DFT results

[r²SCAN] Sc9Mg3O2 (space group P-3m1, trigonal), (02-21) surface: surface energy per unit area = 1.26 J/m²
[r²SCAN] LiGaGeO4 (space group P4_122, tetragonal), (112) surface: surface energy per unit area = 1.22 J/m²
[r²SCAN+rVV10] GeSb (space group C2/m, monoclinic), (20-1) surface: surface energy per unit area = 0.19 J/m²
[r²SCAN+rVV10] SO2Cl2 (space group Fdd2, orthorhombic), (110) surface: surface energy per unit area = 0.11 J/m²
[r²SCAN] PrNi5P2 (space group Immm, orthorhombic), (110) surface, no spin: surface energy per unit area = 1.50 J/m²
[r²SCAN+rVV10] WMoSe2S2 (space group P-6m2, hexagonal), (0001) surface: surface energy per unit area = 0.19 J/m²
[r²SCAN] CuPt-ordered Ga2AsP, (11-20) surface: surface energy per unit area = 0.79 J/m²
[r²SCAN] Mg9Si5 (space group P6_3/m, hexagonal), (20-23) surface: surface energy per unit area = 0.92 J/m²
[r²SCAN] alpha-NaVO3, (110) surface: surface energy per unit area = 0.35 J/m²
[r²SCAN+rVV10] delafossite-type CuTaN2, (01-12) surface: surface energy per unit area = 1.12 J/m²
[r²SCAN] MgAlB4 (space group Immm), (001) surface: surface energy per unit area = 1.82 J/m²
[r²SCAN+rVV10] InGaSe2 (space group P63mc), (10-17) surface (remark: may be polar): surface energy per unit area = 0.64 J/m²
[r²SCAN] BaSnTeO6 (space group P312, trigonal), (10-12) surface (remark: may be polar): surface energy per unit area = 0.93 J/m²
[r²SCAN] Cs2W6Br3Cl11 (space group P31c, trigonal), (10-10) surface: surface energy per unit area = 0.09 J/m²
[r²SCAN+rVV10] TiNb2 (space group P2_1/m, monoclinic), (100) surface: surface energy per unit area = 2.52 J/m²
[r²SCAN] BeSiO3 (space group Cc, monoclinic), (11-1) surface (remark: may be polar): surface energy per unit area = 1.28 J/m²